First-principles data

Calculations on Sr3GaNbO7 (I4mm, No. 107) (under biaxial strain of +2% in the (001) plane, other dimensions fixed) with PBEsol yield an energy relative to the unstrained cell of 10.54 meV/atom and a mean in-plane stress, positive in tension of 6.298 GPa.

Calculations on cubic Li3Bi ((001)-plane biaxial strain: -1.2%) with CHGNet 0.3.0 (machine-learned potential) yield an energy relative to the unstrained cell of -0.061 meV/atom and a mean in-plane stress, positive in tension of 0.063 GPa.